{"compound": "ZrV2N3", "space_group": "I4/mmm", "method": "PBEsol", "cell volume per atom [Å3/atom]": 10}
{"compound": "BaYAgCuO5", "space_group": "P4mm", "system": "(001) biaxial strain, ε = +1%", "method": "SCAN", "spin polarisation of the electronic states near the Fermi level [%]": -18.57, "largest on-site spin moment [μB]": 0.347}
{"compound": "ordered MnZr0.5Ti0.5O3", "space_group": "R3", "system": "uniaxially strained by +1.5% along [1-100]", "method": "PBE+U", "largest on-site spin moment [μB]": 4.534}
{"compound": "Ni3Sn2 intermetallic", "space_group": "Pnma", "system": "(001) biaxial strain, ε = +2%", "method": "PBEsol", "largest Ni–ligand distance in the first coordination shell [Å]": 2.856, "(001) out-of-plane strain [%]": -1.698}
{"compound": "CaNdZnTaO6", "space_group": "F-43m", "system": "in the unit cell of SrNdZnTaO6", "method": "LAK", "largest on-site spin moment [μB]": 2.950}
{"compound": "La6ZnInC2", "space_group": "P4/mmm", "method": "SevenNet-0 (machine-learned potential)", "C44 [GPa]": 10.10}
{"compound": "IrCo", "space_group": "R-3m", "system": "+1% biaxial strain in the (0001) plane", "method": "PBEsol", "(0001) out-of-plane strain [%]": -0.488}
{"compound": "CoPd2Ni intermetallic", "space_group": "P3m1", "method": "PBEsol", "computed energy band gap [eV]": 0.0}